Calculated properties

compound, space group, method, result
Sb₃Ti₂Zr, Pmc2₁, r²SCAN, average Bader volume per Zr atom 16.5 Å^3; average Bader volume per Ti atom 12.8 Å^3; average Bader volume per Sb atom 31.4 Å^3
alpha-boron trioxide, -, r²SCAN, average Bader charge of B 2.45 e; average Bader charge of O -1.63 e